Simulation summary

| Crystal | Symmetry | Theory | Result |
|---|---|---|---|
| calcium iridium oxide (Ca₃IrO₆) | #148 | r2SCAN | Curie transition temperature 43 K; TMF 64 K; Curie–Weiss temperature -112 K; bandwidth of the spin-wave dispersion 13 meV |
| Sc-Co-Ga compound Sc₄CoGa | #15 | r2SCAN | Curie transition temperature 70 K; TMF 89 K; Curie–Weiss temperature 89 K; bandwidth of the spin-wave dispersion 40 meV |
| cobalt manganese oxide (CoMn₃O₈) | #186 | r²SCAN+U | Curie transition temperature 91 K; TMF 158 K; Curie–Weiss temperature -25 K; Dsw 29 meV Å²; exchange constant A 0.79 pJ/m |
| Hf2Co3Zn2 | C2/m | r2SCAN | Curie transition temperature 388 K; TMF 605 K; Curie–Weiss temperature 578 K; bandwidth of the spin-wave dispersion 593 meV |
| PbFe₂(P₂O₇)₂ | #2 | r²SCAN+U | Curie transition temperature 31 K; TMF 47 K; Curie–Weiss temperature -60 K; bandwidth of the spin-wave dispersion 5.5 meV |
| Li4RhSiO6 | C2 | r2SCAN | Curie transition temperature 18 K; TMF 31 K; Curie–Weiss temperature 31 K; bandwidth of the spin-wave dispersion 30 meV; Dsw 35 meV Å²; exchange constant A 0.14 pJ/m |
| Sc-Zr-Ni compound Sc₃ZrNi | #12 | r2SCAN | Curie transition temperature 52 K; TMF 71 K; Curie–Weiss temperature 70 K; bandwidth of the spin-wave dispersion 172 meV |
| Ni-Cd compound NiCd | #227 | r2SCAN | Curie transition temperature 191 K; TMF 373 K; Curie–Weiss temperature 359 K; bandwidth of the spin-wave dispersion 659 meV |